Computed values

NbSn2 (Fddd) (at the lattice parameters of WSn2) was studied in SevenNet-0 (machine-learned potential), where its Hill shear modulus equals 25.96 GPa, its Young's modulus (Voigt–Reuss–Hill average) equals 71.46 GPa, its Poisson's ratio (Hill) equals 0.376, its longitudinal sound speed in the polycrystalline material equals 3.916 km s⁻¹, its transverse elastic wave velocity in the polycrystal equals 1.744 km s⁻¹ and its θ_D from the mean sound velocity equals 210.9 K. MnN2W (P63/mmc) was studied in SevenNet-0 (machine-learned potential), where its Hill shear modulus equals 93.45 GPa, its Young's modulus (Voigt–Reuss–Hill average) equals 250.0 GPa, its second-order elastic constant C11 equals 401.4 GPa, its second-order elastic constant C12 equals 246.9 GPa, its second-order elastic constant C13 equals 148.5 GPa and its second-order elastic constant C33 equals 428.0 GPa.